First-principles data

tetragonal BaVMnP2 (I-4m2, #119) was studied in PBEsol+DMFT, where its largest local d moment surviving at long times in the paramagnet equals 1.856 μ_B and its instantaneous d-shell moment (maximum over sites) equals 2.576 μ_B. rhombohedral HfTi3CrC5 (R3m, #160) was studied in vdW-DF-C09, where its formation energy equals -0.78 eV per atom.